Computed values

r2SCAN gives AlLu$_{3}$O$_{6}$ in R$\bar{3}$ an ε$_{elec}$ from r2SCAN of 3.72.
r2SCAN predicts that lithium calcium silicate in I$\bar{4}$2m has an ε$_{elec}$ from r2SCAN of 2.90.
r2SCAN predicts that monoclinic Cu2GeS3 in Cc has an ε$_{elec}$ from r2SCAN of 10.66.
r2SCAN gives PrScO3 in Pnma an ε$_{elec}$ from r2SCAN of 4.57.
r2SCAN gives ordered Cd$_{0.75}$Zn$_{0.25}$Se in P$\bar{4}$3m an ε$_{elec}$ from r2SCAN of 6.53.
r2SCAN gives KGe$_{2}$N$_{3}$ in Cmc2$_{1}$ an ε$_{elec}$ from r2SCAN of 4.88.
r2SCAN predicts that magnesium perchlorate in P2$_{1}$/c has an ε$_{elec}$ from r2SCAN of 2.30.
r2SCAN gives KTO in Pm$\bar{3}$m an ε$_{elec}$ from r2SCAN of 4.91. As measured, KTaO3 (Pm-3m) has an electronic permittivity of 4.592.
r2SCAN predicts that LuCuS2 in P3m1 has an ε$_{elec}$ from r2SCAN of 7.61.
r2SCAN gives NiAs-type magnesium sulfide in P6$_{3}$/mmc an ε$_{elec}$ from r2SCAN of 4.94. As measured, MgS (rock-salt, Fm-3m) has an electronic permittivity of 5.11.
r2SCAN predicts that Nb$_{2}$Ca$_{4}$O$_{9}$ in P$\bar{3}$c1 has an ε$_{elec}$ from r2SCAN of 3.80.
r2SCAN gives Zn$_{2}$MgTe$_{3}$ in Cc an ε$_{elec}$ from r2SCAN of 6.72.
r2SCAN gives 4H-cadmium telluride an ε$_{elec}$ from r2SCAN of 7.41. When CdTe (phase not stated) is measured, the electronic permittivity is 7.2 (single crystal, 80 K, polished on pitch, infrared reflectivity).
r2SCAN gives Ga$_{4}$GeSb$_{2}$Se in I$\bar{4}$2m an ε$_{elec}$ from r2SCAN of 14.43.
r2SCAN gives CaGeO3 perovskite in Pnma an ε$_{elec}$ from r2SCAN of 4.08.
r2SCAN gives AgHg2AlS4 in I-42m an ε$_{elec}$ from r2SCAN of 6.97.